At the PET-OMat-S (machine-learned potential) level, monoclinic Ta2NbMo8 (C2/m) shows a heat of formation of -0.1 eV atom⁻¹.
At the GGA-PBEsol level, ScZrRh2 (Fm-3m) shows a heat of formation of -0.9 eV atom⁻¹.
According to SevenNet-l3i5 (machine-learned potential), monoclinic HfZr3Ni4Ga2Sb2 (C2) has a heat of formation of -0.7 eV atom⁻¹.
According to r²SCAN, triclinic CsRbHg3Sn2S8 (P1) has a heat of formation of -0.7 eV atom⁻¹.
According to TM, monoclinic KNa2H3Cl6 (C2/m) (remark: doubtful: it includes the strain energy of another functional's geometry) has a heat of formation of -1.2 eV atom⁻¹.
At the PET-OMat-S (machine-learned potential) level, rhombohedral Y2Ni2Se (R-3m) shows a heat of formation of -1.0 eV atom⁻¹.
At the GGA-PBEsol level, orthorhombic Mg3WN3 (Cmcm) shows a heat of formation of -0.7 eV atom⁻¹.
According to r²SCAN, hexagonal Ti2Mn3Si (P63/mmc) has a heat of formation of -0.3 eV atom⁻¹.